Computed values

PBE+D3(BJ) run on ordered In0.5Ga0.5Te [P63mc, hexagonal] (remark: without LO-TO splitting) finished: ω_max(Γ) = 247 cm⁻¹
PBEsol run on CdZn5S6 [R3m, rhombohedral], [0001] axis strained uniaxially by +1% finished: conduction-band effective mass = 0.16 m_e
MACE-MPA-0 (machine-learned potential) run on TiWAl10 [P312, trigonal] finished: lowest optical phonon frequency at Γ (imaginary shown as negative) = 112.0 cm⁻¹
PBE run on ordered ZnS0.5Se0.5 [P-4m2, tetragonal], +2% (001) biaxial strain finished: a-axis length = 4.033 Å, c = 5.460 Å, density = 4.521 g/cc, average distance from each atom to its closest neighbor = 2.416 Å, minimum first-shell coordination distance d_min of Se = 2.476 Å, maximum first-shell Se–neighbour separation r_max = 2.476 Å